Mg2La4Ir5RhGa8 [I-42m] | DFT (PBEsol) | atomic volume 19.2 Å³/atom
Co4NiCu3 [R-3m], neutral copper vacancy (V_Cu), relative to the pure elements, supercell of 32 atoms | DFT (PBEsol) | E_form 1.47 eV
YPd3AuB [P-31m] | r2SCAN+SOC | density of states within about 0.4 eV of the Fermi energy 0.369 states/eV per atom
Y2AgGa9 [P4/mmm], neutral Ga vacancy (site 3 of 4), 24-atom cell, from the pure elements | PET-OMat-S (machine-learned potential) | E_form 0.81 eV